First-principles data

Formula; Case; Theory; Remark; Result
a-InGaZnO₄ obtained at a quenching rate of 3 K ps⁻¹; "Ga atom (bonded to 4 O; 1.95 Å from the defect) at an O vacancy (charge +2; the missing O was bonded to 2 Ga and 1 Zn; nearest metals Ga at 1.9 Å, Ga at 2.0 Å, Zn at 2.7 Å, Zn at 2.8 Å and Zn at 3.2 Å)"; r2SCAN; "not checked against measurements; a learned potential made the glass; without the cell's charged background, about 0.2 eV higher per unit of positive charge; with the core hole its sign may differ"; "Ga 1s XPS binding energy shift (initial-state approximation) referenced to the mean of all Ga sites in the defect-free film 0.41 eV; initial-state ΔBE(Ga 1s) vs. the same atom without the defect 0.25 eV"
OH-terminated α-cristobalite SiO₂(101), 4.9 single SiOH/nm²; "reaction Hf-O-H* + SiCl4 → Hf-O-SiCl3* + HCl (next cycle's ligand exchange; following O-H* + HfCl4 → O-HfCl3* + HCl and then O-HfCl3* + H2O → O-HfCl2(OH)* + HCl and then O-HfCl2(OH)* + H2O → O-HfCl(OH)2* + HCl and then O-HfCl(OH)2* + H2O → O-Hf(OH)3* + HCl; the grafted Hf is bonded to one O and one OH of the surface), 1.63 nm² surface cell"; transition-state theory on RPBE//r2SCAN+rVV10; r2SCAN+rVV10 missed its lab check on barriers; "log10(rate/s⁻¹) per free site from the gas at 1 Torr, 100 °C -10.1; log10(rate/s⁻¹) per free site from the gas at 1 Torr, 200 °C -7.8; log10(rate/s⁻¹) per free site from the gas at 1 Torr, 300 °C -6.3; log10(rate/s⁻¹) per free site from the gas at 1 Torr, 400 °C -5.2; log10(k/s⁻¹) from an intermediate at 100 °C 4.1; log10(k/s⁻¹) from an intermediate at 200 °C 5.9"